Calculated properties

compound  system  theory  remark  result
180° DW on (10-10) in wurtzite-type Al0.741Mg0.130Zr0.130N  zigzag inversion domain wall IDB*, one random distribution of the alloying elements, 216 sites in the model  HSE06 on r2SCAN+rVV10 geometries  not checked against measurements  domain wall energy per unit area 158 mJ/m²; average activation energy per unit wall area for moving a flat domain wall by one step 331 mJ/m²
180° DW on (11-20) in wurtzite-type LiI  armchair inversion domain boundary, +3% biaxial strain perpendicular to the c axis  PBEsol  not checked against measurements  domain wall energy per unit area 18.3 mJ/m²; activation energy per unit area for moving the entire domain wall one step 20.2 mJ/m²; ΔP (across the wall) 39.3 μC/cm2
180° DW on (10-10) in wurtzite-type MgS  (10-10) inversion domain boundary, IDB* structure, εxx = εyy = -3% with z ∥ c  PBEsol  not checked against measurements  domain wall energy per unit area 101.5 mJ/m²; activation energy per unit area for moving the entire domain wall one step 250.9 mJ/m²; ΔP (across the wall) 122.0 μC/cm2
the 180° domain wall on (11-20) in wurtzite ZnO  the armchair inversion boundary, at -1% biaxial strain across the polar axis  LDA on r2SCAN+rVV10 geometries  not checked against measurements  domain wall energy per unit area 232.6 mJ/m²; activation energy per unit area for moving the entire domain wall one step 167.8 mJ/m²
180° domain wall on (010) in polar orthorhombic (Pca21) HfO2  tetragonal-like pattern retained with a half-cell shift of the polar layers, biaxial strain of -2% normal to the polar axis  PBEsol  not checked against measurements  domain wall energy per unit area 416.3 mJ/m²; coherent domain-wall motion barrier per step, with O kept in its cation tetrahedron 119.8 mJ/m²; polarisation jump ΔP across the wall, oxygen not leaving its cation tetrahedron 120.9 μC/cm2
180° domain wall on (110) in polar orthorhombic (Pca21) Zr0.75Hf0.25O2  with the tetragonal pattern reversed and the polar layers in register, cations ordered with one Hf in each 12-atom cell  LDA on r2SCAN+rVV10 geometries  not checked against measurements  domain wall energy per unit area 147.2 mJ/m²; energy barrier for rigid translation of the entire wall by one step, O crossing the cation plane 61.9 mJ/m²
180° DW parallel to (10-10) in R3c LiNbO3  the X wall  r2SCAN+rVV10  not checked against measurements; the cell's two walls differ  domain wall energy per unit area 195.4 mJ/m²; activation energy per unit area for moving the entire domain wall one step 23.0 mJ/m²; critical field for barrierless motion of the entire domain wall at 0 K 3.5 MV/cm
180° DW on (10-10) in wurtzite-type CuI  (10-10) inversion domain boundary, IDB* structure, εxx = εyy = +3% with z ∥ c  LDA on r2SCAN+rVV10 geometries  not checked against measurements  domain wall energy per unit area 51.5 mJ/m²; activation energy per unit area for moving the entire domain wall one step 130.6 mJ/m²
180° DW on (11-20) in wurtzite-type AlN  armchair inversion domain boundary, -4% biaxial strain perpendicular to the c axis  r2SCAN+rVV10  not checked against measurements  domain wall energy per unit area 360.1 mJ/m²; activation energy per unit area for moving the entire domain wall one step 461.1 mJ/m²; critical field for barrierless motion of the entire domain wall at 0 K 38 MV/cm; ΔP (across the wall) 310.0 μC/cm2
180° DW on (11-20) in wurtzite-type CdS  armchair-oriented inversion boundary  LDA on r2SCAN+rVV10 geometries  not checked against measurements  domain wall energy per unit area 144.1 mJ/m²; activation energy per unit area for moving the entire domain wall one step 111.8 mJ/m²
180° domain wall on (010) in polar orthorhombic (Pca21) Hf0.5Zr0.5O2  with the tetragonal pattern reversed and the polar layers in register, which is locally Pbca, cations ordered in planes that alternate along c  HSE06 on r2SCAN+rVV10 geometries  not checked against measurements  domain wall energy per unit area -9.6 mJ/m²; energy barrier for rigid translation of the entire wall by one step, O crossing the cation plane 247.5 mJ/m²
180° domain wall on (100) in polar orthorhombic (Pca21) ZrO2  with the tetragonal pattern reversed and the polar layers in register, strained across the polar axis by 0% along a and +1.5% along b  LDA on r2SCAN+rVV10 geometries  not checked against measurements  domain wall energy per unit area 252.1 mJ/m²; energy barrier for rigid translation of the entire wall by one step, O crossing the cation plane 26.6 mJ/m²